First-principles data

Crystal, Space group, Theory, Result, lab value
lithium aluminum tin oxide LiAlSnO4, No. 74, HSE06 hybrid DFT, computed bandgap 4.87 eV, -
MnTe, P21/m, r2SCAN meta-GGA, mean-field transition temperature TMF 898 K; Curie–Weiss temperature -1600 K; spin wave (SW) bandwidth WSW 104 meV, "MnTe (hexagonal, P63/mmc): Curie-Weiss temperature -690 K (polycrystal, magnetic susceptibility)"
tantalum vanadium antimonide Ta2VSb, No. 40, r2SCAN meta-GGA, ρλ along the worst axis 35.3 ×10⁻¹⁶ Ω m², -
BaMgFeF7, P21/c, r2SCAN+U, E_above_hull 3 meV per atom; density ρ 4.46 g cm⁻³, -
Ni-Rh-Cu compound Ni2RhCu, No. 47, r2SCAN meta-GGA, Ni–Ni nearest-neighbor distance 2.49 Å; dNN(Ni–Cu) 2.53 Å; dNN(Rh–Cu) 2.54 Å, -
V-Mn-Fe compound VMn2Fe, No. 216, r2SCAN + SOC, net spin magnetization 1.54 T, -
Sc2NiPd, P4/mmm, r2SCAN meta-GGA, interband part of Im ε(ω) at a photon energy of 0.5 eV 5.0; interband part of Im ε(ω) at a photon energy of 0.75 eV 14; interband part of Im ε(ω) at a photon energy of 1 eV 13; interband part of Im ε(ω) at a photon energy of 1.25 eV 6.9; interband part of Im ε(ω) at a photon energy of 1.5 eV 5.2; interband part of Im ε(ω) at a photon energy of 2 eV 7.5, -
lithium indium gallium oxide Li2InGaO4, No. 10, HSE06 hybrid DFT, computed Eg (direct) 4.55 eV; computed band-gap energy (incl. SOC) 4.55 eV, -
strontium magnesium chromium nitride Sr2MgCrN4, No. 59, r2SCAN shifted to the HSE06 gap, refractive index at 589 nm for light polarized along a 2.64; refractive index at 589 nm for light polarized along b 2.90; index of refraction for c-polarized light (589 nm) 2.62, -
Rh-Ir-Zn compound Rh5Ir2Zn, No. 139, r2SCAN meta-GGA, reflectance at 450 nm 71 %; reflectance at 550 nm 77 %; reflectance at 633 nm 78 %; reflectance at 650 nm 78 %, -
gadolinium zinc oxide Gd3ZnO, No. 221, r2SCAN meta-GGA, magnitude of the Zn quadrupole coupling constant 1.29 MHz; maximum zinc nuclear quadrupole resonance (NQR) frequency 0.387 MHz; electric field gradient Vzz at O 0.18 ×10²¹ V/m²; η of the EFG at O 0.00; magnitude of the O quadrupole coupling constant 0.112 MHz; maximum oxygen nuclear quadrupole resonance (NQR) frequency 0.034 MHz, -
Sc-Pd-Ga compound ScPd6Ga2, No. 12, r2SCAN meta-GGA, mean Bader basin volume V_Bader of Sc 9.9 Å3; mean Bader basin volume V_Bader of Pd 17.2 Å3; mean Bader basin volume V_Bader of Ga 12.4 Å3, -
iron cobalt zinc nitride Fe2CoZnN, No. 123, r2SCAN meta-GGA, per-atom electron population of the occupied N(2p) states 4.3; occupied N 2p band centre relative to EF -6.90 eV, -
La-Au-Zn compound La3AuZn2, No. 123, r2SCAN meta-GGA, mean Bader basin volume V_Bader of La 24.7 Å3; mean Bader basin volume V_Bader of Au 31.5 Å3; mean Bader basin volume V_Bader of Zn 26.9 Å3, -
BaAu6Ge3, R3, r2SCAN meta-GGA, atomic volume 22.2 Å³ per atom, -
strontium calcium palladium antimonide Sr2CaPd4Sb3, No. 115, r2SCAN meta-GGA, magnitude of the Ca quadrupole coupling constant 3.47 MHz; maximum calcium nuclear quadrupole resonance (NQR) frequency 0.744 MHz, -
hafnium niobium nitride Hf2NbN3, No. 12, r2SCAN meta-GGA, Drude plasma frequency 6.50 eV; rms Fermi velocity ⟨v_F²⟩^(1/2) 7.45 ×10⁵ m/s; ρ·λ 9.17 ×10⁻¹⁶ Ω m²; lowest plasma frequency ωp 5.44 eV; maximum Drude plasma frequency 7.20 eV; best-axis ρλ 7.43 ×10⁻¹⁶ Ω m², -
MgZr2N3, Pnma, r2SCAN meta-GGA, formation energy per atom -1.74 eV atom⁻¹, -
Mg-Hf-Zn-In compound MgHfZnIn, No. 47, r2SCAN meta-GGA, interband part of Im ε(ω) at a photon energy of 0.5 eV 24; interband part of Im ε(ω) at a photon energy of 0.75 eV 23; interband part of Im ε(ω) at a photon energy of 1 eV 21; interband part of Im ε(ω) at a photon energy of 1.25 eV 20; interband part of Im ε(ω) at a photon energy of 1.5 eV 19; interband part of Im ε(ω) at a photon energy of 2 eV 20, -
Hf-Cu-Au compound HfCu8Au3, No. 160, r2SCAN meta-GGA, interband part of Im ε(ω) at a photon energy of 3 eV 12; interband part of Im ε(ω) at a photon energy of 5 eV 5.6, -
Rb3Na2RhF9, P-3m1, r2SCAN meta-GGA, mean Bader basin volume V_Bader of Rb 25.0 Å3; mean Bader basin volume V_Bader of Na 7.9 Å3; mean Bader basin volume V_Bader of Rh 10.4 Å3; mean Bader basin volume V_Bader of F 15.7 Å3, -
Ca-La-In compound Ca5LaIn3, No. 193, r2SCAN meta-GGA, La local moment 0.21 μ_B; In local moment 0.05 μ_B, -
Co-Ni compound CoNi5, No. 123, r2SCAN meta-GGA, bulk modulus K 223 GPa, -
ZrSeS2, No. 11, r2SCAN+rVV10 shifted to the HSE06 gap, "n(589 nm, E ⊥ ab) 2.91; refractive index at 589 nm for light polarized along b 3.21; refractive index at 589 nm for light polarized along a 3.21", -